Computed values

PET-MAD-S 1.6 (machine-learned potential) run on CsKScBiTe4 in P2/m finished: volume = 36.8 Å³/atom